DFT results

tetragonal niobium monoselenide (NbSe) (space group P4/nmm, No. 129) was studied in r2SCAN, where its density equals 7.074 g/cm³, its mean distance to the nearest neighbour equals 2.680 Å, its lattice constant a equals 3.463 Å, its lattice constant c equals 6.728 Å and its mean distance from the Se site to its 4 nearest neighbours equals 2.680 Å.

Within SevenNet-0 (machine-learned potential), tetragonal GaMo (space group I41/amd, No. 141) is found to have a volume of 15.9 Å³ per atom.

trigonal H6LiMnNa2 (space group P-3m1, No. 164) was studied in r2SCAN+rVV10, where its energy of formation equals -0.24 eV per atom.

Within HSE06, rhombohedral CdF6Mo (space group R-3, No. 148) (remark: doubtful: it relaxed to a cell whose proportions differ from the given one's by over 8%) is found to have a calculated band gap of 2.32 eV.

tetragonal Ag2S2Sr (space group I4/mmm, No. 139) was studied in r2SCAN, where its volume equals 21.5 Å³ per atom.

Hf3Sn2Se7Te3 (space group P3m1) was studied in SCAN+rVV10, where its volume equals 27.4 Å³ per atom.

Within HSE06, an ultrathin sheet of MoS3SeW (+1% uniaxial strain in its plane, at right angles to a shortest lattice vector) is found to have a lowest optical phonon at the zone centre (negative if imaginary) of 128.7 cm⁻¹.

cubic FeInMnV (space group F-43m, No. 216) was studied in MACE-MPA-0 (machine-learned potential), where its energy of formation equals 0.08 eV per atom.